compound	space group	system	theory	result
O8 Te3 Zn2	C2/c, #15	(001)-plane biaxial strain: +1%	LAK	computed smallest direct gap 3.910 eV
Nb3 O8 W1	C2/m, #12	-0.75% [010] uniaxial strain	PBEsol	volume per atom 11.4 Å³ per atom
TaW2Mo2C5	P3m1	P3m1 order with 7% unlike pairs	rSCAN	computed E_gap 0.00 eV
O6 Pb2 Ti1 Zr1	P4/mmm, #123	-	PBEsol	C33 315.6 GPa; C44 78.35 GPa